DFT results

According to HSE06 hybrid DFT, tetragonal barium sulfide BaS2 (I4/mcm) has a theoretical minimum direct energy gap of 2.71 eV.
According to HSE06 hybrid DFT, orthorhombic C1 Cl1 La2 N3 (Cmmm) has a theoretical minimum direct energy gap of 3.42 eV.
According to r2SCAN meta-GGA, monoclinic cesium rubidium lutetium fluoride CsRb2LuF6 (Pc) has a theoretical minimum direct energy gap of 6.03 eV.
At the HSE06 hybrid DFT level, monoclinic C2 Li1 O2 (C2/m) shows a theoretical minimum direct energy gap of 4.06 eV.
Experimentally, PbTe (Fm-3m) has a smallest direct gap of 0.32 eV (rocksalt, 300 K, direct). At the r2SCAN meta-GGA level, rock salt PbTe shows a theoretical minimum direct energy gap of 1.09 eV.
At the r2SCAN+rVV10 level, monoclinic Mo1 O5 Te1 (Pc) (without spin polarization) shows a theoretical minimum direct energy gap of 1.33 eV.
According to HSE06+D3, orthorhombic Cl1 S1 Sb1 (Pnma) has a theoretical minimum direct energy gap of 2.45 eV, a crystal density of 4.38 g/cm³ and an energy above the convex hull of competing phases of -9 meV per atom.
At the r2SCAN+rVV10 level, tetragonal B4 S4 Si1 (I-4) shows a theoretical minimum direct energy gap of 2.79 eV.